Calculated properties

At the r2SCAN meta-GGA level, an O atom (bonded to 3 Ga; 3.63 Å from the defect) at an O vacancy with one H 2.3 Å away (charge -1; as H on metal; the missing O was bonded to 3 Ga; the metals nearest to the vacant site are Ga at 1.0 Å, Ga at 1.7 Å, Ga at 3.0 Å, Ga at 3.5 Å and Ga at 3.6 Å) in glassy Ga$_2$O$_3$ (remark: not checked against measurements; a learned potential made the glass; metals trap two of the electrons; includes a lasting rearrangement of the glass; without the cell's charged background, about 0.2 eV higher per unit of positive charge; with the core hole its sign may differ) shows an initial-state O 1s core-level binding energy shift relative to the O average in the defect-free film of 0.39 eV and an O 1s binding energy shift in the initial-state approximation, relative to the same atom without the defect of 0.02 eV. According to r2SCAN meta-GGA, an O atom (bonded to 1 In and 2 Ga; to 2 In and 2 Ga without the defect; 2.29 Å from the defect) at an O vacancy holding two H (charge 0; as two H on metals; the missing O was bonded to 2 In and 2 Ga; nearest metals Ga at 1.6 Å, Ga at 1.9 Å, In at 2.9 Å, In at 3.4 Å and In at 3.5 Å) in amorphous 3:2:1 indium-gallium-zinc oxide (remark: not checked against measurements; a learned potential made the glass; includes a lasting rearrangement of the glass; with the core hole its sign may differ) has an initial-state O 1s core-level binding energy shift relative to the O average in the defect-free film of 0.59 eV and an O 1s binding energy shift in the initial-state approximation, relative to the same atom without the defect of 0.23 eV. At the r2SCAN meta-GGA level, an O atom (bonded to 3 In and 1 Zn; 3.12 Å from the defect) at an O vacancy holding one H (charge +1; as H on metal; the missing O was bonded to 3 In and 1 Zn; nearest metals In at 2.1 Å, In at 2.2 Å, In at 2.5 Å, Zn at 2.7 Å and In at 3.6 Å) in non-crystalline In-Zn oxide of metal composition In:Zn = 2:1 (remark: not checked against measurements; a learned potential made the glass; includes a lasting rearrangement of the glass; without the cell's charged background, about 0.2 eV higher per unit of positive charge; with the core hole its sign may differ) shows an initial-state O 1s core-level binding energy shift relative to the O average in the defect-free film of 0.17 eV and an O 1s binding energy shift in the initial-state approximation, relative to the same atom without the defect of 0.02 eV. At the r2SCAN meta-GGA level, an O atom (bonded to 2 In and 2 Zn; 3.48 Å from the defect) at interstitial H (charge -1; as a hydroxyl; nearest metals Zn at 2.4 Å, Zn at 2.5 Å, Ga at 2.5 Å, In at 2.8 Å and Ga at 3.0 Å) in amorphous 2:1:3 indium-gallium-zinc oxide (remark: not checked against measurements; a learned potential made the glass; metals trap two of the electrons, and in HSE06 such forms are almost never as stable as charge +1; includes a lasting rearrangement of the glass; without the cell's charged background, about 0.2 eV higher per unit of positive charge; with the core hole its sign may differ) shows an initial-state O 1s core-level binding energy shift relative to the O average in the defect-free film of -0.06 eV and an O 1s binding energy shift in the initial-state approximation, relative to the same atom without the defect of -0.12 eV.